Simulation summary

1. FeSi-type PdAl: SevenNet-l3i5 (machine-learned potential) formation enthalpy -0.92 eV/atom; vs lab value: PdAl (phase not stated): formation enthalpy = -180 kJ/mol
2. GaAl2P3 in Immm: rSCAN (remark: doubtful: it includes the strain energy of another functional's geometry) formation enthalpy -0.27 eV/atom
3. Ga3AlP2N2 in Pm: r2SCAN formation enthalpy -0.55 eV/atom
4. Ta8Al2SiGe in P422: MS2 (remark: doubtful: it includes the strain energy of another functional's geometry) formation enthalpy -0.30 eV/atom
5. MgHg2BeTe4 in P-4m2: PBEsol formation enthalpy -0.32 eV/atom
6. Ta2As in P-62m: optB88-vdW formation enthalpy -0.21 eV/atom
7. Pt5Tl in Cmmm: r²SCAN+rVV10 (remark: doubtful: it includes the strain energy of another functional's geometry) formation enthalpy -0.02 eV/atom
8. Ac4N2Se3 in C2/m: r2SCAN formation enthalpy -2.03 eV/atom
9. MgZrCuZn in F-43m: PET-MAD-S 1.6 (machine-learned potential) formation enthalpy -0.24 eV/atom
10. Ti4C3 in I4/mmm: r2SCAN formation enthalpy -0.92 eV/atom
11. Zr3Ti3AgIn in R3: r²SCAN+D3(BJ)-ATM formation enthalpy -0.10 eV/atom
12. RbZnSbCl6 in P312: PBEsol formation enthalpy -1.26 eV/atom